Simulation summary

## clean TiN(100) slab versus an a-Si3N4 slab with mixed termination (4.3 NH2 + 4.3 NH per nm²), initial uptake of (benzene)(1,3-cyclohexadiene)ruthenium after the inhibitor aniline (100 Pa; a layer with a one-molecule gap in each cell wherever it stays), gas-phase precursor at a pressure of 10 Pa
transition-state theory on optB88-vdW//r2SCAN+rVV10 (no better than guessing on published processes) results
remark: r2SCAN+rVV10 missed its lab check on sticking probabilities; first steps on ideal surfaces, not a film's selectivity; one patch of a glass that a learned potential made; the limits are for a further step that takes 1 s or no time; the slab has a lower form; this approach missed its lab check on selectivity; uptake on Si3N4 may be too low; uptake on TiN(100) is rough
lower limit of log10 of the uptake rate on TiN(100) over that on Si3N4 (150 °C): -12.3
lower limit of log10 of the uptake rate on TiN(100) over that on Si3N4 (250 °C): -10.0
lower limit of log10 of the uptake rate on TiN(100) over that on Si3N4 (350 °C): -8.4
upper limit of log10 of the uptake rate on TiN(100) over that on Si3N4 (150 °C): -6.9
upper limit of log10 of the uptake rate on TiN(100) over that on Si3N4 (250 °C): -2.9
upper limit of log10 of the uptake rate on TiN(100) over that on Si3N4 (350 °C): -1.0